{"formula": "monoclinic ordered Sn0.25Si0.75O2", "sg": "C2/m", "xc": "DFT (PBEsol)", "εs": 13.3}
{"formula": "cubic Na2Zn3Te4", "sg": "P-43m", "xc": "DFT (PBEsol)", "remark": "doubtful", "εs": 13.1}